## Mg3Sb2 (C2/m), neutral Sb vacancy, under -2% of biaxial strain in the (10-10) plane, 30-atom cell
PBE+D3(BJ) results
theoretical max. energy gap near E_F: 0.402 eV
theoretical HOMO-LUMO gap: 0.000 eV
experiment: undoped Mg3Sb2 (P-3m1): band gap = 0.82 eV (0 K)

## CaAl2Ga2O7 (P-1)
WC results
remark: doubtful: it includes the strain energy of another functional's geometry
ΔH_mix relative to CaGa4O7 (C2/c) and CaAl4O7 (C2/c): 3.488 meV per atom

## SrCu2Sb2 (P4/nmm), neutral v_Cu (4-fold site), 30-atom simulation cell
optB88-vdW results
DOS within ~0.4 eV of E_F: 0.315 states/eV per atom

## (001)-oriented Ba2CuO3 surface (Immm), 12.9 Å thick film
GGA-PBE results
surface formation energy: 0.5 J/m²